Simulation summary

a free-standing (-111) film of 6 cation layers cut from monoclinic (P21/c) Hf0.5Zr0.5O2 (Hf and Zr in alternate planes, 2×1 cell, bare, doped with 1 Si for Hf per 88 Å² cell, dopants in the outermost cation layer) was studied in r²SCAN+rVV10 (remark: not checked against measurements), where its average effective coordination number of Si equals 4.0, its avg. bond length (Si) equals 1.640 Å, its mean QTAIM charge of Si equals 3.20 e and its mean change in the vectors of bonds distant from the dopant sites equals 0.01 Å.